DFT results

r²SCAN+rVV10 run on a-Zn0.42Sn0.27W0.18Si0.13Ox (remark: a learned potential made the glass; this method failed its lab check; its conductivities tend to be low) finished: Allen–Feldman thermal conductivity κ_AF at T = 100 K = 0.362 W/m-K, Allen–Feldman thermal conductivity κ_AF at T = 150 K = 0.465 W/m-K, Allen–Feldman thermal conductivity κ_AF at T = 200 K = 0.531 W/m-K, Allen–Feldman thermal conductivity κ_AF at T = 250 K = 0.577 W/m-K, Allen–Feldman thermal conductivity κ_AF at T = 400 K = 0.652 W/m-K, Allen–Feldman thermal conductivity κ_AF at T = 500 K = 0.676 W/m-K
r²SCAN+rVV10 run on a-In–Te–Se (15 at.% In, 8 at.% Te and 77 at.% Se) (remark: a learned potential made the glass; this method failed its lab check; its conductivities tend to be low) finished: Allen–Feldman thermal conductivity κ_AF at T = 600 K = 0.145 W/m-K
r²SCAN+rVV10 run on a-Sb–Te–Se (11 at.% Sb, 59 at.% Te and 30 at.% Se) (remark: a learned potential made the glass; this method failed its lab check; its conductivities tend to be low) finished: Allen–Feldman thermal conductivity κ_AF at T = 100 K = 0.140 W/m-K, Allen–Feldman thermal conductivity κ_AF at T = 150 K = 0.145 W/m-K, Allen–Feldman thermal conductivity κ_AF at T = 200 K = 0.146 W/m-K, Allen–Feldman thermal conductivity κ_AF at T = 250 K = 0.147 W/m-K, Allen–Feldman thermal conductivity κ_AF at T = 400 K = 0.148 W/m-K, Allen–Feldman thermal conductivity κ_AF at T = 500 K = 0.149 W/m-K
r²SCAN+rVV10 run on a-SiAlOx (Si:Al = 89:11) (remark: a learned potential made the glass; this method failed its lab check; its conductivities tend to be low) finished: Allen–Feldman thermal conductivity κ_AF at T = 100 K = 0.462 W/m-K, Allen–Feldman thermal conductivity κ_AF at T = 150 K = 0.648 W/m-K, Allen–Feldman thermal conductivity κ_AF at T = 200 K = 0.779 W/m-K, Allen–Feldman thermal conductivity κ_AF at T = 250 K = 0.874 W/m-K, Allen–Feldman thermal conductivity κ_AF at T = 400 K = 1.04 W/m-K, Allen–Feldman thermal conductivity κ_AF at T = 500 K = 1.11 W/m-K